Computed values

[a mean-field microkinetic model on rev-vdW-DF2 (worse than guessing on published processes)] thermal ALD, film: CoAl, starting surface: CoAl(110), mixed Al/Co termination, pulse sequence: Co(CH2CHCH2)(CO)3, Al(CH3)3, doses: 10 Pa for 2 s then 100 Pa for 10 s, with 5 s purges (remark: this model missed its lab check; growth from the precursor alone may be false; the model has no sink for the precursor's carbon, so any that stays limits growth; by-products leave only because the model's crowding weakens their binding; unlimited, CVD-like growth from an endless supply of gas, off the film's composition, with solid C favoured; the co-reactant alone keeps depositing its own metal): net number of Al atoms deposited per unit area per cycle at 300 °C = 9.4 atoms/nm², net number of Co atoms deposited per unit area per cycle at 300 °C = 2.2 atoms/nm², net number of Al atoms deposited per unit area per cycle at 400 °C = 60 atoms/nm², net number of Co atoms deposited per unit area per cycle at 400 °C = 2.4 atoms/nm²
[a mean-field microkinetic model on optB88-vdW//rev-vdW-DF2 (worse than guessing on published processes)] thermal ALD of Al3Sc on Al/Sc-terminated Al3Sc(111) from ScCp3, then AlI3, then H2, doses: 10 Pa for 2 s then 100 Pa for 10 s then 100 Pa for 10 s, with 5 s purges (remark: this model missed its lab check; the precursor already loosens a ligand as it lands; the model has no sink for the precursor's carbon, so any that stays limits growth; no growth of Al3Sc, with solid Sc4C3 favoured; that may be false, as this functional puts deposition too far uphill; not yet steady; the outcome rests on a by-product's vapour pressure, which is very unsure): net number of Al atoms deposited per unit area per cycle at 300 °C = -0.16 atoms/nm², net number of Sc atoms deposited per unit area per cycle at 300 °C = -0.045 atoms/nm²